r2SCAN+rVV10 on r2SCAN geometries predicts that the recoil ejection of HfF5 from the surface of initially bare amorphous HfO2, then modified (O replaced by 2 F: 5.0 per nm²) (kick along the outward normal to the group HfF5 as a whole with ligands that it shared with its neighbours, which has 1 Hf-F and 4 F-Hf bonds to the surface and whose Hf lies 1.87 Å below the highest atom, 1.19 nm² cell at 0 K) (remark: not checked against measurements; a learned potential made the glass) has a neutral HfF5 removal energy at frozen geometry of 13.48 eV.